compound & system & functional & remark & result \\
\hline
Sc-doped tetragonal (P42/nmc) Hf0.5Zr0.5O2 with Sc on 18.8% of cation sites and compensating vacancies on 4.69% of O sites & σ = 0, single SQS configuration, Hf13Zr13Sc6O61 & r2SCAN & the same calculation in r2SCAN+rVV10 missed its lab check; the tetragonal cell is distorted, and is tetragonal only on average; nearer to cubic than to tetragonal & mean static permittivity (at fixed strain) 32.4; lowest principal static permittivity (at fixed strain) 26.5; middle principal static permittivity (at fixed strain) 31.1; highest principal static permittivity (at fixed strain) 39.5 \\
Ruddlesden-Popper Ba2TiO4 & (001) film at -2% biaxial strain, space group I4/mmm, the ideal Ruddlesden-Popper cell's axes a ≤ b, single domain at 0 K and fixed strain & PBEsol & the same calculation in r2SCAN+rVV10 missed its lab check & mean static permittivity 65.8; static permittivity normal to the film 23.2; static permittivity along a 87.0; static permittivity along b 87.0; static permittivity along c 23.2 \\
La-doped tetragonal (P42/nmc) Hf0.5Zr0.5O2 with La on 18.8% of cation sites and compensating vacancies on 4.69% of O sites & σ = 0, single SQS configuration, Hf13Zr13La6O61 & PBEsol & the same calculation in r2SCAN+rVV10 missed its lab check; the tetragonal cell is distorted, and is tetragonal only on average; nearer to cubic than to tetragonal & mean static permittivity (at fixed strain) 30.7; lowest principal static permittivity (at fixed strain) 25.7; middle principal static permittivity (at fixed strain) 31.8; highest principal static permittivity (at fixed strain) 34.7 \\
polar orthorhombic (Pca21) HfO2 with Mg on 3.12% of the cation sites and compensating vacancies on 1.56% of the O sites & (111) film at -1% biaxial strain, one quasi-random Hf31MgO63 cell & LDA & not checked against measurements & mean static permittivity (at fixed strain) 20.4; static permittivity normal to the film (at fixed strain) 21.3; mean optical permittivity 5.08; static permittivity along the long axis a (at fixed strain) 18.3; static permittivity along b (at fixed strain) 22.0; static permittivity along the polar axis c (at fixed strain) 20.9 \\
polar orthorhombic (Pca21) Hf0.5Zr0.5O2 with N on 3.12% of the anion sites and compensating vacancies on 1.56% of the O sites & σ = 0, single SQS configuration, Hf16Zr16O61N2 & r2SCAN+rVV10 & - & mean static permittivity (at fixed strain) 22.7; static permittivity along the long axis a (at fixed strain) 20.1; static permittivity along b (at fixed strain) 23.9; static permittivity along the polar axis c (at fixed strain) 24.1 \\
Hf0.5Zr0.5O2:Sr (Pca2₁, 3.12% cation-site substitution, 1.56% of O sites vacant for charge balance) & (001) film, εxx = εyy = +1%, single SQS cell (Zr16Hf15SrO63) & r2SCAN+rVV10 & not checked against measurements & mean static permittivity (at fixed strain) 24.2; static permittivity normal to the film (at fixed strain) 25.6; mean optical permittivity 4.84; static permittivity along the long axis a (at fixed strain) 21.0; static permittivity along b (at fixed strain) 26.1; static permittivity along the polar axis c (at fixed strain) 25.6 \\
monoclinic ZrO2, space group P21/c, with Sn substituted on 18.8% of the cation sublattice & σ = 0, single SQS configuration, Zr26Sn6O64 & LDA & - & mean static permittivity (at fixed strain) 19.4; lowest principal static permittivity (at fixed strain) 15.8; middle principal static permittivity (at fixed strain) 19.7; highest principal static permittivity (at fixed strain) 22.6 \\
La-substituted m-phase HfO2 (P21/c) with a La cation fraction of 6.25% and a compensating O-vacancy fraction of 1.56% & Hf30La2O63 SQS supercell, one configuration, matched to the polar phase's (001) plane at -1% biaxial strain, own lowest-energy orientation & r2SCAN & not checked against measurements & mean static permittivity (at fixed strain) 18.1; static permittivity normal to the film (at fixed strain, with its long axis along the film's normal and its twofold axis in the film's plane) 15.8; mean optical permittivity 4.57; lowest principal static permittivity (at fixed strain) 15.4; middle principal static permittivity (at fixed strain) 19.2; highest principal static permittivity (at fixed strain) 19.7 \\
Ba-substituted m-phase Hf0.5Zr0.5O2 (P21/c) with a Ba cation fraction of 3.12% and a compensating O-vacancy fraction of 1.56% & Zr16Hf15BaO63 SQS supercell, one configuration, matched to the polar phase's (111) plane at +1% biaxial strain, own lowest-energy orientation & PBEsol & not checked against measurements & mean static permittivity (at fixed strain) 20.8; static permittivity normal to the film (at fixed strain, with its long axis at about 55° to the film's normal, its twofold axis at about 55° to the film's normal and the normal within its obtuse angle) 22.5; mean optical permittivity 5.31; lowest principal static permittivity (at fixed strain) 18.0; middle principal static permittivity (at fixed strain) 21.7; highest principal static permittivity (at fixed strain) 22.8 \\
P21/c Hf0.5Zr0.5O2 with 6.25% of the cations replaced by La and 6.25% by Ta & Hf14Zr14La2Ta2O64 SQS supercell, one configuration, matched to the polar phase's (001) plane at 0% biaxial strain, own lowest-energy orientation & LDA & not checked against measurements & mean static permittivity (at fixed strain) 19.7; static permittivity normal to the film (at fixed strain, with its long axis along the film's normal and its twofold axis in the film's plane) 16.2; mean optical permittivity 5.22; lowest principal static permittivity (at fixed strain) 15.9; middle principal static permittivity (at fixed strain) 20.9; highest principal static permittivity (at fixed strain) 22.2 \\
In-doped tetragonal (P42/nmc) ZrO2 with In on 6.25% of cation sites and compensating vacancies on 1.56% of O sites & Zr30In2O63 SQS supercell, one configuration, matched to the polar phase's (111) plane at +2% biaxial strain, own lowest-energy orientation & r2SCAN+rVV10 & this method missed its lab check; the tetragonal cell is distorted, and is tetragonal only on average & mean static permittivity (at fixed strain) 35.6; static permittivity normal to the film (at fixed strain, with its fourfold axis at about 55° to the film's normal) 27.2; lowest principal static permittivity (at fixed strain) 19.5; middle principal static permittivity (at fixed strain) 33.0; highest principal static permittivity (at fixed strain) 54.5 \\
monoclinic (P21/c) ZrO2 with Ca on 3.12% of the cation sites and Mo on 3.12% of the cation sites & stress-free, one quasi-random Zr30CaMoO64 cell & r2SCAN+rVV10 & - & mean static permittivity (at fixed strain) 20.6; lowest principal static permittivity (at fixed strain) 16.6; middle principal static permittivity (at fixed strain) 21.7; highest principal static permittivity (at fixed strain) 23.4 \\
anatase-phase TiO2 with 2 Pb substituted for Ti and 2 O atoms removed in a cell of 8 formula units & minimum-energy configuration among those examined, no residual stress, sp. gr. P-1, anatase parent-cell axes (a ≤ b), monodomain at constant strain and 0 K & LDA & the same calculation in r2SCAN+rVV10 missed its lab check; the anatase cell is probably only metastable & mean static permittivity 18.2; static permittivity along a 17.6; static permittivity along b 15.8; static permittivity along c 21.2 \\
tetragonal (P42/nmc) HfO2 with Ti on 6.25% of the cation sites & clamped to the polar phase's (111) plane at +2% biaxial strain, in its own lowest orientation, one quasi-random Hf30Ti2O64 cell & r2SCAN+rVV10 & this method missed its lab check; the tetragonal cell is distorted, and is tetragonal only on average & mean static permittivity (at fixed strain) 40.3; static permittivity normal to the film (at fixed strain, with its fourfold axis at about 55° to the film's normal) 35.3; lowest principal static permittivity (at fixed strain) 18.4; middle principal static permittivity (at fixed strain) 35.6; highest principal static permittivity (at fixed strain) 66.7 \\
Be-substituted m-phase Hf0.5Zr0.5O2 (P21/c) with a Be cation fraction of 3.12% and a compensating O-vacancy fraction of 1.56% & Zr16Hf15BeO63 SQS supercell, one configuration, matched to the polar phase's (111) plane at -2% biaxial strain, own lowest-energy orientation & LDA & not checked against measurements; the monoclinic phase is strongly distorted & mean static permittivity (at fixed strain) 22.0; static permittivity normal to the film (at fixed strain, with its long axis at about 55° to the film's normal, its twofold axis at about 55° to the film's normal and the normal within its acute angle) 22.1; mean optical permittivity 5.09; lowest principal static permittivity (at fixed strain) 16.8; middle principal static permittivity (at fixed strain) 21.8; highest principal static permittivity (at fixed strain) 27.4 \\
P21/c Hf0.5Zr0.5O2 with 6.25% of the cations replaced by Ca and 12.5% by Nb & σ = 0, single SQS configuration, Hf13Zr13Nb4Ca2O64 & LDA & - & mean static permittivity (at fixed strain) 19.6; lowest principal static permittivity (at fixed strain) 15.8; middle principal static permittivity (at fixed strain) 20.5; highest principal static permittivity (at fixed strain) 22.5 \\